Simulation summary

With r²SCAN, we obtain for Pu2Li2KO7 (space group C2/m) a net magnetic moment of 0.00 μB per atom.
With r2SCAN+rVV10, we obtain for AuS2O6F2 (space group P-1) a net magnetic moment of 0.00 μB per atom.
Calculations on Gd2YMg3AuGa2 (space group Amm2) with r²SCAN yield a net magnetic moment of 0.00 μB per atom.
With r²SCAN, we obtain for InPdAgF6 (space group P4_2nm) a net magnetic moment of 0.00 μB per atom.
Calculations on FeLa4Sb2Se10 (space group Pbcm) with r2SCAN+rVV10 yield a net magnetic moment of 0.00 μB per atom.
Calculations on MnZn4OS4 (space group Cm) with r²SCAN yield a net magnetic moment of 0.00 μB per atom.
With r2SCAN+U, we obtain for NiCu2AsO6 (space group C2/c) a net magnetic moment of 0.00 μB per atom.
Calculations on PaScNa2S4 (space group P2/m) with r²SCAN yield a net magnetic moment of 0.00 μB per atom.
With r2SCAN+rVV10, we obtain for Bi3Y4 (space group I-43d) a net magnetic moment of 0.42 μB per atom.
With r²SCAN, we obtain for Al2Ni9Cr (space group P4/mmm) a net magnetic moment of 0.02 μB per atom.
With r²SCAN, we obtain for Ca2ZnRhO5 (space group Cmc21) a net magnetic moment of 0.11 μB per atom.
With r²SCAN, we obtain for Al2NiV (space group P4/mmm) a net magnetic moment of 0.00 μB per atom.
Calculations on MnCe2LiS5 (space group Cmc2_1) with r²SCAN yield a net magnetic moment of 0.00 μB per atom.
Calculations on VInK2F6 (space group P-1) with r2SCAN+U yield a net magnetic moment of 0.20 μB per atom.
Calculations on ordered Zr0.5Ti0.5V2 (space group I-4m2) with r²SCAN yield a net magnetic moment of 0.00 μB per atom.
With r2SCAN+rVV10, we obtain for U2HgI6 (space group P-31m) a net magnetic moment of 0.67 μB per atom.